Simulation summary

We ran DFT (PBEsol) on TaN in P-6m2, No. 187 ((0001) biaxial strain, ε$_{∥}$ = -2.4%) and found that its electronic density of states near the Fermi level (within about 0.4 eV) is 0.049 states/eV per atom. We ran r2SCAN meta-GGA on K in Im-3m, No. 229 and found that its electronic density of states near the Fermi level (within about 0.4 eV) is 0.723 states/eV per atom. We ran PBE+D3(BJ) on PtSSe in P2/m, No. 10 and found that its electronic density of states near the Fermi level (within about 0.4 eV) is 0.193 states/eV per atom. We ran r2SCAN meta-GGA on a neutral H interstitial in Cd$_{2}$SSe in R-3m, No. 166 (supercell size: 28 atoms) and found that its electronic density of states near the Fermi level (within about 0.4 eV) is 0.073 states/eV per atom.